Compound, Space group, System, Functional, Remark, Result
transition structure for gas-phase silyl-group transfer between Rh(CH2CHCH2)(CO)2 and Si2H6 to form Rh(SiH3)(CO)2 and SiH3CH2CHCH2, -, step 1 of the 2-step path with 2S+1 = 1, ωB97X-D3(BJ), -, imaginary frequency magnitude 162 cm⁻¹; rhodium–silicon interatomic distance for the additional bond joining the reactants 2.90 Å; bond order (Mayer) of the additional Rh···Si bonding interaction between the reactants 0.19; Hirshfeld charge of the first reactant fragment 0.12 e
the reaction CH3CH* → CH2CH* + H* on Ir(111), -, -, RPBE//rev-vdW-DF2, not checked against measurements, reaction energy at infinite separation of the adsorbed species -0.17 eV
β-Si3N4(0001) with 6.0 NH2 and 6.0 NH per nm², -, "surface N atom (bonded to 3 H and Si; donating an H bond to Br, donating an H bond to N; level with the adsorbate-free surface's top heavy atom) beside reacted HBr (split into Br (with no bond to the surface) and H (on N)), coverage 0.67 per nm²", r2SCAN ΔSCF on r2SCAN+rVV10 geometries, "its lab check passed, but had no case like this; other products may be lower", N 1s XPS peak position on a binding-energy scale zeroed at the adsorbate-free surface's vacuum level and calibrated with one measured line 403.96 eV; ΔEB(N 1s) relative to the substrate line 3.54 eV; initial-state N 1s chemical shift referenced to the substrate signal 2.64 eV; final-state contribution to the N 1s core-level shift relative to the substrate peak 0.90 eV
"hydroxylated monoclinic ZrO2(-111), with 4.5 bridging OH per nm²", -, "reaction Ru(tmm)(CO)3 → Ru(tmm)(CO)2* + CO (Ru(tmm)(CO)3 = tricarbonyl(trimethylenemethane)ruthenium) at a full inhibitor layer of trimethoxy(propyl)silane (bound by Si(nPr)(OMe)3 + H* → SiC5H13O2* + CH4O; 2.3 per nm²), less one molecule per cell,, 1.33 nm² cell, gas at 10 Pa", transition-state theory on rev-vdW-DF2//r2SCAN+rVV10, not checked against measurements; with estimated vibrations, "lg(r_net / s⁻¹) per site, competing pathways excluded, T = 150 °C -12.9; lg(r_net / s⁻¹) per site, competing pathways excluded, T = 250 °C -10.5; lg(r_net / s⁻¹) per site, competing pathways excluded, T = 350 °C -8.9"
perovskite SrTiO3 with 1 Hf for Ti in 4 formula units, -, "(111) film at +2% biaxial strain, space group P1, pseudocubic axes a ≤ b ≤ c, single domain at 0 K and fixed strain", DFT-LDA, "the same calculation in r2SCAN+rVV10 missed its lab check; for one orientation of the dopants; seems to include a switch that may be irreversible; the cell is polar, so this may be a frozen ferroelectric's response; r2SCAN+rVV10 missed a lab check of how strain shifts anatase's soft mode; omits the quantum motion that keeps real SrTiO3 non-polar", induced polarization along the film normal at E = 1 MV/cm (softer bias polarity) 16.31 μC/cm2; energy stored per unit volume at a through-thickness field of 1 MV/cm of the softer polarity 6.34 J/cm³
Al(CH3CH(CH2)CH3)3Cl adsorbed on Al/Ni-terminated NiAl(110), -, -, optB88-vdW//rev-vdW-DF2, the same calculation in rev-vdW-DF2 missed its lab check, "formation energy relative to Al(s), CH4(g), HCl(g) and H2(g) 5.03 eV"
reaction WSCl2(g) → WCl2(g) + S(g), -, -, B2GP-PLYP-D3(BJ)//ωB97X-D3(BJ), not checked against measurements; a ground state's spin is unsure, "bond strength (BDE, 0 K) 5.77 eV"
low-density amorphous InGaZnO4 (5.24 g/cm³), -, "O atom (bonded to 2 In, 1 Ga and 1 Zn; 3.70 Å from the defect) at an O vacancy (charge 0; the missing O was bonded to 2 In and 1 Ga; nearest metals In at 2.4 Å, In at 2.5 Å, Ga at 3.1 Å, Ga at 3.4 Å and In at 3.5 Å)", LAK on r2SCAN geometries, such values missed their lab check; a learned potential made the glass, ¹⁷O quadrupolar coupling constant C_Q -3.94 MHz
the Σ61 (650)[001] symmetric tilt grain boundary in diamond-cubic Si, -, -, HSE, "from thin grains and few k-points, so it can be tenths of an eV off; may depend on the cell's size", "computed Eg 0.99 eV; E_HOMO − E_VBM,bulk 0.11 eV; lowest unoccupied level minus the bulk CBM -0.04 eV"
gas-phase dissociative electron attachment e⁻ + Si(OMe)3(OEt) → Si(OMe)2(OEt) + OCH3⁻, -, -, B2GP-PLYP-D3(BJ)//ωB97X-D3(BJ), not checked against measurements, thermodynamic energy threshold E_thr at 0 K 3.82 eV
"SiClF(a) → SiF(a) + Cl(a) on the Si-terminated (111) face of TiSi2, Strukturbericht C54", -, -, optB88-vdW//rev-vdW-DF2, the same calculation in rev-vdW-DF2 missed its lab check; the saddle has no imaginary mode on a rigid slab; the surface itself rearranges, Ea from the adsorbed reactant 0.55 eV
wurtzite-structure GaN containing 8.33 at.% calcium and 8.33 at.% titanium relative to total cations, -, "(0001) film, biaxial strain ε = +2%, one Ga40Ca4Ti4N48 quasirandom cell, no domain walls", r2SCAN+rVV10, -, frozen-ion piezoelectric stress coefficient e33 -0.80 C m⁻²; internal-strain term of e33 2.25 C m⁻²; C33 (clamped-ion) 383 GPa
"methylated amorphous SiO2 (a model of SiOCH), with 2.8 Si-CH3 and 1.4 OH per nm²", -, "reaction [C7H5O2]* + Ru(EtCp)2 → EtCp* + [C7H5O2]Ru(EtCp) (Ru(EtCp)2 = bis(ethylcyclopentadienyl)ruthenium) at a full inhibitor layer of benzoic acid (bound by PhCOOH + OH* → C7H5O2* + H2O; 0.7 per nm²), 1.45 nm² cell", ωB97M-V//r2SCAN+rVV10, not checked against measurements; one patch of a glass that a learned potential made; the slab may have a lower form, "reaction energy including product desorption, relative to the separated reactants 2.92 eV"
clean RuAl(110), -, "C atom (in C8H10O2Ru; bonded to O and Ru, and to 2 Ru and Al of the surface; one of 2 alike) of reacted tricarbonyl(2,3-dimethylbutadiene)ruthenium (split into C8H10O2Ru (on Al and Ru) and CO (on Ru)), surface coverage 1.00 nm⁻²", RPBE ΔSCF on r2SCAN+rVV10 geometries, "its lab check passed, but had no case like this; other products may be lower", C 1s XPS peak position on a Fermi-referenced binding-energy scale calibrated with one measured line 285.19 eV
lone copper adatom at a B step on Cu(111) whose edge has tungsten in every second site, -, -, RPBE, "the adatom is partly embedded, or the surface buckles under it; the added element's arrangement is assumed", energy change on moving from the terrace to the foot of the step -0.849 eV
reaction W(C6H6)2* + O* → W(cyclo[CCHCHCHCHCH])(C6H6)* + OH* on W(110), -, -, RPBE//rev-vdW-DF2, this method puts whole depositions too far uphill, reaction energy at infinite separation of the adsorbed species -2.47 eV
BHOC(CF3)(CHC(CF3)(O))* → BOC(CF3)(CHC(CF3)(O))* + H* on Ru(0001), -, -, rev-vdW-DF2, this method missed its lab check, Ea from the adsorbed reactant 0.20 eV
gas-phase dissociative ionization e⁻ + HfCpCl3 → HfCl3⁺ + Cp + 2 e⁻, -, -, B2GP-PLYP-D3(BJ)//ωB97X-D3(BJ), not checked against measurements, thermodynamic energy threshold E_thr at 0 K 12.45 eV
BN, #216, "1/2[1-10](111) slip, shuffle set, p = 2×10²⁰ cm⁻³", HSE06 on r2SCAN geometries, not checked against measurements, "unstable stacking energy, atoms relaxed only perpendicular to the fault plane 7730 mJ/m²"
amorphous In-Ga-Zn oxide (In:Ga:Zn = 2:1:3), -, "O atom (neighbours Zn at 2.01 Å (which has 4 O), In at 2.10 Å (5 O), In at 2.12 Å (3 O); 2.85 Å from the defect) at an O vacancy (charge +1; the missing O was bonded to 1 In and 2 Zn; nearest metals In at 1.4 Å, Zn at 2.5 Å, Zn at 2.8 Å, In at 3.0 Å and Zn at 3.2 Å)", r²SCAN, not checked against measurements; a learned potential made the glass; this form is never the stable one in HSE06, isotropic ¹⁷O hyperfine constant a_iso -67.0 MHz; ¹⁷O hyperfine coupling Axx (smallest-magnitude principal value) -54.1 MHz; intermediate-magnitude principal value of the ¹⁷O hyperfine tensor -54.6 MHz; largest-magnitude principal value of the ¹⁷O hyperfine tensor -92.5 MHz
SiHCl surface species on a CoSi2(111) slab with silicon termination, -, -, optB88-vdW//rev-vdW-DF2, "the same calculation in rev-vdW-DF2 missed its lab check; some starts fell apart, so it may be short-lived", "formation energy E_f with respect to gaseous SiH4, HCl and H2 -1.63 eV"
an O vacancy with added 2 H near the interface of amorphous Al2O3 on amorphous InGaZn4O7, -, 0.7 Å into the amorphous Al2O3 from interface 1, HISS, one site in one model; one charge is only metastable; includes a wider rearrangement of the stack; the same calculation in HSE06 missed its lab check, +2/+1 CTL referenced to the VBM of amorphous InGaZn4O7 7.12 eV; +2/0 CTL referenced to the VBM of amorphous InGaZn4O7 3.91 eV
O at the coincidence-lattice interface between Cu(111) and Si-terminated 3C-SiC(111), -, "area per solute 0.72 nm², supercell with 13:9 surface cells, rotation angle 13.9°, in-plane strains in SiC of -1.4% and -1.4%", GGA-PBEsol, "not checked against measurements; an idealized interface, with no sites tried inside the SiC", segregation energy from interstitial solution in bulk copper to the energetically most favourable site (negative if bound) -2.43 eV
adsorbed H adatom on a free-standing single puckered layer of GeS, -, -, HSE, not checked against measurements, "defect formation energy in the neutral charge state, with the chemical potential set by H2 gas 1.23 eV"